We ran DFT (r2SCAN) on the C interstitial at the (211) twin boundary of C11b-type WSi$_{2}$ (lowest-energy interstitial site, one solute atom per 0.85 nm²) (remark: not checked against measurements) and found that its interstitial segregation energy with respect to bulk WSi$_{2}$ (negative if segregation is exothermic) is -2.89 eV.